ordered In$_{0.2}$Al$_{0.8}$P$_{0.2}$As$_{0.8}$ (space group R3m), +1.5% strain along [0001], no Poisson relaxation
functional: r2SCAN meta-GGA
remark: without LO-TO splitting
highest optical phonon frequency at Γ: 427 cm-1

Hg$_{3}$SSe$_{2}$ (space group Cc)
functional: MACE-MPA-0 (machine-learned potential)
V/N: 29.7 Å³ per atom

intermetallic TiW$_{2}$Co (space group Imm2)
functional: DFT (PBEsol)
net magnetization: 0.29 Bohr magnetons per atom

FeB-type HfSi
functional: DFT (PBEsol)
E$_{form}$: -0.90 eV/atom
lab value: formation enthalpy -34 kcal/mol, or -0.737 eV/atom (298 K, listed as formation energy)

intermetallic YZrSn (space group P4/nmm)
functional: optB88-vdW
mean density of states in a window of roughly ±0.2 eV centred on E$_{F}$: 0.807 states/eV per atom

ordered In$_{0.6}$Ga$_{0.2}$Al$_{0.2}$As (space group Cm)
functional: r2SCAN meta-GGA
wavenumber of the lowest-lying optical phonon at the Brillouin zone centre (negative if imaginary): 50.52 cm-1

cadmium oxide (CdO) (space group Fm$\bar{3}$m), constrained to the CaO lattice
functional: vdW-DF-cx
mean density of states in a window of roughly ±0.2 eV centred on E$_{F}$: 0.269 states/eV per atom
average band velocity magnitude at E$_{F}$: 2.294 10⁵ m/s

Ti8Fe2ZnCd (space group I4/mmm)
functional: DFT (PBEsol)
mean density of states in a window of roughly ±0.4 eV centred on E$_{F}$: 0.810 states/eV per atom
modulus of rigidity (Hill average): 62.43 GPa
aggregate Young's modulus Y (VRH): 162.3 GPa
highest Γ-point phonon frequency of the simulation cell: 340.7 cm-1
enthalpy of mixing ΔH$_{mix}$ from the P4/mmm end members Ti$_{4}$FeZn and Ti$_{4}$FeCd: 9.631 meV/atom
Poisson's ratio (Voigt–Reuss–Hill average): 0.300